Calculated properties

Task: estimate the PBEsol result for the (110) facet of cubic IrMgSc$_{2}$ (Fm-3m) (slab thickness = 4.7 Å).
Answer: density of states within about 0.2 eV of the Fermi energy 1.350 states/eV per atom

Q: What does PBEsol give for the (100) surface of CoPdNi (C2/m) (21.3 Å film)?
A: The density of states within about 0.2 eV of the Fermi energy is 1.006 states/eV per atom, the spin polarization near the Fermi level is -70.63 % and the largest local magnetic moment (spin contribution) is 1.903 μ_B.

Q: What does N12 give for tetragonal Hf$_{4}$Ru$_{5}$Y (P4/mmm)?
A: The density of states within about 0.2 eV of the Fermi energy is 0.236 states/eV per atom.

Task: estimate the PBEsol+SOC result for the (101) surface of Mn2FeB2 (P4/mbm) (5.1 Å film).
Answer: density of states within about 0.2 eV of the Fermi energy 0.797 states/eV per atom, largest local magnetic moment (spin contribution) 3.127 μ_B and max. abs. orbital moment on a single atom 0.056 μ_B

Task: estimate the r²SCAN+D3(BJ)+SOC result for the (10-10) facet of hexagonal Ge$_{2}$Pd$_{3}$SiTi$_{3}$ (P-62m) (slab thickness = 5.7 Å).
Answer: density of states within about 0.2 eV of the Fermi energy 1.033 states/eV per atom

Q: What does BEEF-vdW give for a (010) film of Y3Si (about 14 Å thick, with Lu for the outermost Y)?
A: The density of states within about 0.2 eV of the Fermi energy is 1.145 states/eV per atom.

Q: What does r2SCAN give for a thin (110)-oriented layer of AgGaPd$_{2}$ (roughly 8 angstroms thick)?
A: The density of states within about 0.2 eV of the Fermi energy is 0.298 states/eV per atom.

Task: estimate the HSE03 result for the (010) surface of Ru3GaAl2 (Cmmm) (19.0 Å film).
Answer: density of states within about 0.2 eV of the Fermi energy 0.701 states/eV per atom

Task: estimate the MS-B86bl result for MnNiCu2 (I-4m2).
Answer: density of states within about 0.2 eV of the Fermi energy 0.388 states/eV per atom, mean carrier speed at the Fermi energy 5.967 10⁵ m/s, spin polarization near the Fermi level -10.78 % and largest local magnetic moment (spin contribution) 3.724 μ_B

Q: What does mBEEF give for hexagonal Pt$_{2}$Te (P6$_{3}$/mmc)?
A: The density of states within about 0.2 eV of the Fermi energy is 0.464 states/eV per atom.

Q: What does HSE06 give for Zr3Ta2C5 (C2/m)?
A: The density of states within about 0.2 eV of the Fermi energy is 0.196 states/eV per atom.

Q: What does HSE06 give for tetragonal CuHfSc$_{2}$ (P4/mmm)?
A: The density of states within about 0.2 eV of the Fermi energy is 0.815 states/eV per atom and the mean carrier speed at the Fermi energy is 3.297 10⁵ m/s.

Task: estimate the TASK result for a thin (110)-oriented layer of MgNi$_{2}$Zr (about 9 Å thick, with indium in place of the outermost magnesium).
Answer: density of states within about 0.2 eV of the Fermi energy 0.546 states/eV per atom

Q: What does HISS+SOC give for the (010) facet of orthorhombic Au$_{3}$Sb$_{2}$ (Pbam) (slab thickness = 4.2 Å) (remark: doubtful)?
A: The density of states within about 0.2 eV of the Fermi energy is 0.274 states/eV per atom.

Q: What does PBEsol give for a thin (001)-oriented layer of ordered Ba$_{0.5}$Sr$_{0.5}$ (about 10 Å thick, with calcium in place of the outermost barium)?
A: The density of states within about 0.2 eV of the Fermi energy is 1.260 states/eV per atom.

Task: estimate the optB86b-vdW result for an atomically thin sheet of trigonal NiSe$_{2}$ (P-3m1) (thickness of 3 layers).
Answer: density of states within about 0.2 eV of the Fermi energy 0.543 states/eV per atom

Q: What does mBEEF give for the (110) facet of monoclinic C$_{5}$Zr$_{6}$ (C2/m) (slab thickness = 14.2 Å)?
A: The density of states within about 0.2 eV of the Fermi energy is 0.378 states/eV per atom.

Task: estimate the WC result for the (100) facet of orthorhombic AlCaPt (Pnma) (slab thickness = 7.1 Å).
Answer: density of states within about 0.2 eV of the Fermi energy 0.711 states/eV per atom

Q: What does HSEsol give for the (110) facet of tetragonal CuRu$_{2}$Ti$_{3}$ (P4/mmm) (slab thickness = 8.6 Å)?
A: The density of states within about 0.2 eV of the Fermi energy is 0.511 states/eV per atom.

Task: estimate the HSE06 result for the (100) facet of monoclinic Mo$_{8}$NbW$_{2}$ (C2/m) (slab thickness = 11.2 Å).
Answer: density of states within about 0.2 eV of the Fermi energy 0.531 states/eV per atom

Task: estimate the LDA result for the (10-10) facet of hexagonal PtSnY (P-62m) (slab thickness = 12.9 Å).
Answer: density of states within about 0.2 eV of the Fermi energy 0.559 states/eV per atom

Task: estimate the r²SCAN+D3(BJ) result for the (100) facet of tetragonal GeRhRuTa (I-4m2) (slab thickness = 4.0 Å).
Answer: density of states within about 0.2 eV of the Fermi energy 0.576 states/eV per atom

Q: What does SG4 give for the (110) facet of cubic AlNbNiRu (F-43m) (slab thickness = 8.6 Å)?
A: The density of states within about 0.2 eV of the Fermi energy is 0.763 states/eV per atom.

Task: estimate the HSE06 result for the (100) facet of monoclinic CoS$_{4}$Ti$_{2}$ (C2/m) (slab thickness = 16.4 Å).
Answer: density of states within about 0.2 eV of the Fermi energy 0.223 states/eV per atom, spin polarization near the Fermi level 13.18 % and largest local magnetic moment (spin contribution) 1.790 μ_B

Task: estimate the optB86b-vdW result for Ir3Si2 (P-3m1).
Answer: density of states within about 0.2 eV of the Fermi energy 0.204 states/eV per atom

Task: estimate the LDA result for tetragonal CuPSiZr (P4/nmm).
Answer: density of states within about 0.2 eV of the Fermi energy 0.166 states/eV per atom

Q: What does vdW-DF3-opt1 give for the (110) facet of tetragonal Cu$_{2}$MoTi$_{3}$ (P4/mmm) (slab thickness = 8.9 Å)?
A: The density of states within about 0.2 eV of the Fermi energy is 1.193 states/eV per atom.

Q: What does r²SCAN+D3(BJ)-ATM give for Sc6Sn2N (Fm-3m)?
A: The density of states within about 0.2 eV of the Fermi energy is 1.040 states/eV per atom.

Q: What does EV93 give for the (001) facet of monoclinic Co$_{3}$Fe$_{2}$Pt$_{4}$ (C2/m) (slab thickness = 7.5 Å)?
A: The density of states within about 0.2 eV of the Fermi energy is 0.905 states/eV per atom, the spin polarization near the Fermi level is -58.94 % and the largest local magnetic moment (spin contribution) is 2.990 μ_B.

Q: What does HSE06 give for the (001) facet of monoclinic Ba$_{4}$PPt (C2/c) (slab thickness = 6.3 Å)?
A: The density of states within about 0.2 eV of the Fermi energy is 0.663 states/eV per atom.

Task: estimate the HSE06 result for a thin (010)-oriented layer of AlIrLa (slab thickness of about 8 Å, surface indexed in the ordered cell).
Answer: density of states within about 0.2 eV of the Fermi energy 0.508 states/eV per atom

Q: What does MS-B86bl give for the (001) facet of orthorhombic PPdTi (Pnma) (slab thickness = 3.6 Å)?
A: The density of states within about 0.2 eV of the Fermi energy is 0.871 states/eV per atom.